DFT results

One H2O molecule in low-density amorphous SiO<sub>2</sub> was studied in r2SCAN on r2SCAN+rVV10 geometries (remark: not checked against measurements; the glass is a bond-switching model), where its median over 5 cells of the minimum solution energy (relative to the free gas, negative if bound) equals -0.34 eV.